Compound & Case & Method & Remark & Intensity-weighted average harmonic wavenumber [cm-1] \\
\hline
(101) face of α-cristobalite SiO$_2$ bearing 2.4 –OSi(CH3)3 and 2.4 –OH groups per square nanometer & band of the umbrella of CH3 bonded to Si (3 modes per cell) at the reacting site before the step O-H* + HfCl4 → O-HfCl3* + HCl, supercell cross-section 1.6 nm² & rev-vdW-DF2 & such values missed their lab check in r2SCAN+rVV10; one of several forms of this termination & 1239 \\